| Formula | Space group | System | Method | Remark | Result |
|---|---|---|---|---|---|
| PtAgCu2 | No. 123 | - | PET-OMat-S (machine-learned potential) | - | min. optical phonon freq. at Γ (imag. as negative) 89.58 cm-1 |
| Y2SiMoO8 | No. 5 | neutral V(Y) (site 2 of 2), 24 atoms/cell | r²SCAN | - | mean radial shift ⟨Δr⟩ of the defect's first neighbours (negative if inward) 0.091 Å; maximum displacement of a host atom from its unrelaxed position 0.279 Å |
| HfMn6Ge6 | No. 191 | - | PBEsol+DMFT | - | highest long-lived on-site d-electron moment in the paramagnetic (PM) phase 1.814 μB; maximum instantaneous local moment of a d shell 2.557 μB |
| ilmenite-type ZnGeO3 | - | Pb(Zn), 1 in every 8 substituted | evGW@r²SCAN | - | computed largest energy gap near the Fermi level 3.893 eV; computed ε(lowest unoccupied) − ε(highest occupied) 3.893 eV |
| Zr8C4O3 | No. 12 | neutral V(C) (site 1 of 3), 30 atoms/cell | r²SCAN | - | mean radial shift ⟨Δr⟩ of the defect's first neighbours (negative if inward) 0.041 Å; maximum displacement of a host atom from its unrelaxed position 0.080 Å |
| HfTaSi2C4 | No. 156 | - | PET-OMat-S (machine-learned potential) | - | B0 179 GPa |
| Rb2SrCr2O8 | R-3m | - | r²SCAN | - | atomic volume 15.9 Å³ per atom |
| ScVCr2O6 | No. 146 | neutral Vac(Sc), 40 atoms/cell | r²SCAN+rVV10 | - | net spin magnetization integrated over the cell 19 μB; maximum atom-resolved spin moment 2.556 μB |
| Hg3Zn2Te5 | No. 44 | - | PBEsol | - | B0 45 GPa |
| FeCo9 | No. 187 | Ni(Co) (site 5 of 5), 11.1% Ni doping | r²SCAN | - | cell parameter a 2.478 Å; c 20.31 Å; average distance from the dopant site to its 12 nearest neighbors 2.488 Å; atomic volume change ΔΩ/Ω0 -0.225 % |
| Zr2CrTi2Mn | No. 63 | - | PET-OMat-S (machine-learned potential) | doubtful: the cell and its end members may not have kept one structure | alloy formation enthalpy from the P63/mmc parent compounds Zr2CrMn3 and Zr2CrTi3 -33.72 meV per atom |
| Cu2SbTe3 | No. 9 | - | PBEsol | without LO-TO splitting | highest optical phonon frequency at Γ 202 cm-1 |
| GdCu2Ge2 | No. 139 | - | PBEsol | - | min. optical phonon freq. at Γ (imag. as negative) 61.81 cm-1 |
| Mg2La3In(110) | No. 123 | film thickness 11.0 Å | PBEsol | - | electron work function 3.24 eV |
| Sc4InAl2N7 | No. 166 | - | r²SCAN0 | - | computed largest energy gap near the Fermi level 2.816 eV; computed ε(lowest unoccupied) − ε(highest occupied) 2.816 eV |
| Ra2MgF6 | No. 139 | - | HSE06 | - | computed VBM–CBM gap 8.54 eV |
| Pt3Ge2 | No. 63 | Sc(Pt) (10-fold site), 1 in every 18 substituted | PBEsol | - | DOS near EF (about ±0.4 eV) 0.362 states/eV per atom |
| ZrTaCoSi2 | I-4m2 | (100) surface, 7.5 Å film | HSE12s | doubtful: it includes the strain energy of another functional's geometry | surface energy 2.32 J/m² |
| CsCdBrCl2 | P4/mmm | - | r²SCAN | - | atomic volume 30.8 Å³ per atom |
| KYTe4 | No. 125 | - | MS1 | - | electron effective mass 0.48 m0 |
| Y3Sb2Te(10-10) | No. 164 | film thickness 11.2 Å | r²SCAN+D3(BJ)-ATM | - | DOS near EF (about ±0.2 eV) 0.613 states/eV per atom |
| CdHg6SeTe2S4 | No. 8 | - | PET-OMat-S+D3(BJ) (machine-learned potential) | - | transverse sound velocity vt of the polycrystalline aggregate 1.271 km/s; θD from the mean sound velocity 139.5 K |
| Sr5Ga5Bi | No. 187 | Pb(Bi), 1 in every 4 substituted | r²SCAN | - | cell parameter a 5.789 Å; c 10.55 Å; average distance from the dopant site to its 5 nearest neighbors 3.379 Å; atomic volume change ΔΩ/Ω0 -0.332 % |
| MgAl6HfN8 | No. 12 | In(Al) (site 1 of 3), 1 in every 12 substituted | r²SCAN | doubtful | energy of substitution 4.69 eV |